| Crystal | Case | Functional | Remark | Result |
|---|---|---|---|---|
| cubic YSe(100) on tetragonal BaO2(001) | - | r²SCAN+rVV10 | this method failed a lab check: work of separation | work of separation 3.23 J/m² |
| cubic Cu3NbSe4(110)/orthorhombic YScO3(001) heterojunction | - | r²SCAN+rVV10 with HSE06 band edges | - | valence offset (film less substrate) 1.20 eV; conduction offset (film less substrate) -2.96 eV |
| monoclinic TaSb2(20-1) contact on tetragonal ZrSiO4(110) | - | r²SCAN+rVV10 with HSE06 band edges | this method failed a lab check: a barrier's change between two metals on one substrate | electron barrier 1.91 eV; hole barrier 4.58 eV |
| SiH/GaSe van der Waals heterostructure | - | HSE06 with r²SCAN's spin-orbit shift | - | computed lower sheet's gap 2.983 eV; computed upper sheet's gap 2.907 eV |
| P-421c Pd4Se(100) on Immm CsO(011) | - | r²SCAN+rVV10 | this method failed a lab check: work of separation | work of separation 0.73 J/m² |
| Ag3Mo on amorphous HfO2 | - | DFT (r2SCAN) | a learned potential made the glass; this method failed a lab check: effective work function on HfO₂ | effective work function 4.021 eV |
| substitutional As at the SiO2/Si(110) interface, Si site, abrupt interface model | 2D concentration of 1.59×10¹⁴ atoms per cm² | DFT (r2SCAN) | a nearly equal site gives another shift; energies inside the oxide are probably several eV too high; an idealized interface; this method failed its lab check | energy relative to the main interface site (in place of Si, in the interior of Si) -0.02 eV; energy relative to the main interface site (in place of Si, in the fifth atomic layer of Si) 0.00 eV; energy relative to the main interface site (in place of Si, in the third atomic layer of Si) 0.09 eV; energy relative to the main interface site (in place of Si, in the second atomic layer of Si) 0.00 eV; energy relative to the main interface site (in place of Si, in the first atomic layer of Si) 1.24 eV; energy relative to the main interface site (in place of Si, in the interior of SiO2) 6.31 eV |
| BeNb on amorphous Al2O3 | - | DFT (r2SCAN) | a learned potential made the glass; this method failed a lab check: effective work function on HfO₂ | effective work function 3.821 eV |
| Zr2Pd/O-terminated diamond(001) | - | DFT (r2SCAN) | - | interface energy -5.88 J/m² |
| Pb(111) on ZrO2(210) (polar orthorhombic hafnia structure) | - | r²SCAN+rVV10 with HSE06 band edges | - | electron barrier 1.84 eV |
| Ca2N/ZnO(0001) | - | DFT (r2SCAN) | - | interface energy -4.81 J/m² |
| bilayer Au2S | - | r²SCAN+rVV10 | - | normal stiffness 69.3 GPa/nm; shear stiffness 6.6 GPa/nm; gap between the layers' outermost nuclei 1.619 Å |
| P-4m2 AlGaAs2(112) [zincblende (110)] on P-4m2 InGaP2(100) [zincblende (110)], fit 4 | - | r²SCAN+rVV10 with HSE06 band edges | not checked against measurements | valence offset (film less substrate) 0.11 eV; conduction offset (film less substrate) 0.08 eV |
| ZrO2 covered by Ta3Pd | - | DFT (r2SCAN) | a learned potential made the glass; this method failed a lab check: effective work function on HfO₂ | effective work function 3.959 eV |
| W-terminated WC(0001) (tungsten carbide structure) covered by W(110) | - | r²SCAN+rVV10 | - | work of separation 6.63 J/m²; work of adhesion (at most twice the metal's surface energy) 6.63 J/m²; contact angle 46 degrees; spacing 2.34 Å |
| Hg0.5625Zn0.125Mg0.3125Se0.625Te0.375/Hg0.6875Zn0.3125S0.0625Se0.5625Te0.375, strained to GaSb (001) | - | HSE06+SOC | - | electron barrier from the first layer into the second -0.344 eV; hole barrier from the first layer into the second -0.257 eV; computed first layer's gap 0.804 eV; computed second layer's gap 0.203 eV |
| Al2O3 covered by crystalline VZrC2, with 7 O/nm² at the interface | - | DFT (r2SCAN) | a learned potential made the glass | work function of the parted electrode 4.782 eV |
| cubic GaSb(110)/tetragonal CuAlTe2(110) heterojunction, fit 4 | - | r²SCAN+rVV10 | this method missed its lab check | valence offset (film less substrate) 0.37 eV; conduction offset (film less substrate) -0.89 eV |
| Al2O3 covered by largely disordered La3Ir, with 2 O/nm² at the interface | - | DFT (r2SCAN) | a learned potential made the glass; this method failed its lab check | effective work function 3.060 eV |
| AlAs/AlP0.75Sb0.25 on GaAs(110) | - | HSE06+SOC | - | electron barrier from the first layer into the second -0.212 eV; hole barrier from the first layer into the second -0.217 eV; computed first layer's gap 1.969 eV; computed second layer's gap 1.540 eV |
| tetragonal YVO4(110)/hexagonal GaN(10-10) heterojunction | - | r²SCAN+rVV10 with HSE06 band edges | - | valence offset (film less substrate) -1.95 eV; conduction offset (film less substrate) -0.69 eV |
| ZrO2 covered by largely disordered CaMo, with 2 O/nm² at the interface | - | DFT (r2SCAN) | a learned potential made the glass; this method failed its lab check | effective work function 3.581 eV |
| cubic HfMo2(111) on monoclinic TaTe2(20-1) | - | r²SCAN+rVV10 | - | work of separation 1.96 J/m²; shortest distance across 2.70 Å; contact potential -0.34 eV |
| orthorhombic ZnSiN2(010) on rhombohedral CaCO3(10-14) | - | r²SCAN+rVV10 | - | work of separation 1.00 J/m²; shortest distance across 1.79 Å; interface dipole 1.25 eV |